Computed values

Crystal & Space group & Theory & Absorption cross section per particle volume (C$_{abs}$/V) for a small sphere immersed in water, 400 to 700 nm [μm²/μm³] & Absorption cross section per particle volume (C$_{abs}$/V) for a small sphere immersed in water, 700 to 1350 nm [μm²/μm³] \\
\hline
hexagonal AlAs$_2$Ti$_6$ & P$\bar{6}$2m & DFT (r2SCAN) & 15 & 3.9 \\
SrAgSn3 & Cmcm & DFT (r2SCAN) & 14 & 4.5 \\
Ca2Pd4AgGa3 & P-4m2 & DFT (r2SCAN) & 28 & 4.3 \\
cubic MgRu$_2$Si & Fm$\bar{3}$m & DFT (r2SCAN) & 24 & 3.8 \\
Sc4RuPt2 & R-3m & DFT (r2SCAN) & 19 & 4.4 \\
cubic CrS$_2$ & Fd$\bar{3}$m & DFT (r2SCAN) & 12 & 15 \\
orthorhombic Al$_2$Pt & Pnma & DFT (r2SCAN) & 15 & 7.8 \\
rhombohedral AgMg$_4$Pd$_2$Pt & R$\bar{3}$m & DFT (r2SCAN) & 28 & 1.8 \\
orthorhombic AlLaPd$_4$ & Cmmm & DFT (r2SCAN) & 19 & 5.1 \\
tetragonal AlAuGa & P4$_2$/mmc & DFT (r2SCAN) & 17 & 4.4 \\
tetragonal Ba$_3$InZn$_2$ & P4/mmm & DFT (r2SCAN) & 36 & 7.3 \\
Ta2NiB3 & Fmmm & DFT (r2SCAN) & 12 & 5.7 \\
monoclinic CuScTe$_2$ & P2/m & r2SCAN+rVV10 & 11 & 2.9 \\
PdSnTe & Pca21 & DFT (r2SCAN) & 11 & 2.7 \\
orthorhombic CuNi$_4$Pt & Cmmm & DFT (r2SCAN) & 16 & 3.2 \\
tetragonal As$_4$Au$_3$MgSr$_2$ & P$\bar{4}$m2 & DFT (r2SCAN) & 14 & 9.0 \\
rhombohedral Nb$_3$Ta$_4$ & R$\bar{3}$m & DFT (r2SCAN) & 16 & 4.2 \\
orthorhombic GaPY$_2$ & Cmcm & DFT (r2SCAN) & 13 & 8.1 \\
triclinic MoNb$_2$Ta$_2$Ti$_4$ & P$\bar{1}$ & DFT (r2SCAN) & 14 & 4.1 \\
tetragonal Co$_2$NiPd & P4/nmm & DFT (r2SCAN) & 14 & 3.3 \\
monoclinic Ag$_5$Ga$_4$Zn$_2$ & C2/m & DFT (r2SCAN) & 9.1 & 2.9 \\
tetragonal Pt$_3$Rh & I4/mmm & DFT (r2SCAN) & 9.3 & 2.0 \\
trigonal GaRu$_3$Ti$_2$ & P$\bar{3}$m1 & DFT (r2SCAN) & 6.4 & 3.4 \\
monoclinic Ag$_7$Ga$_5$ & C2/m & DFT (r2SCAN) & 11 & 2.3 \\